DFT results

GGA-PBEsol run on Th₃GeO₄ (P4/mmm) finished: B0 = 135 GPa
r²SCAN+rVV10 with HSE06 band edges run on MoSe₂ monolayer in contact with In(101) (remark: this method failed a lab check: a barrier's change between two contacts, against spectra) finished: Ec − EF at the interface = 0.356 eV, EF − Ev at the interface = 1.45 eV
HSE06 + spin-orbit coupling run on Ge₁₋ₓSnₓ (x = 0.0625)/Si interface on Si₀.₇₁₈₇₅Ge₀.₂₈₁₂₅(110) finished: CBM of Si relative to Ge₀.₉₃₇₅Sn₀.₀₆₂₅ = -0.172 eV, VBM of Ge₀.₉₃₇₅Sn₀.₀₆₂₅ relative to Si = 1.07 eV, computed energy gap of Ge₀.₉₃₇₅Sn₀.₀₆₂₅ = 0.148 eV, computed energy gap of Si = 1.04 eV
r²SCAN+rVV10 with HSE06 band edges run on film of Fe(110) on Sr-terminated SrHfO₃(101) finished: Ec − EF at the interface = 1.88 eV